First-principles data

PBE0-D3(BJ)//ωB97X-D3(BJ) predicts that gaseous PtMe3(NH2) (name: amidotrimethylplatinum) (remark: not checked against measurements) has a vertical ionization energy of 8.21 eV, an adiabatic ionization potential of 7.48 eV, a vertical first electron affinity of 0.35 eV and an electron affinity (adiabatic) of 1.44 eV.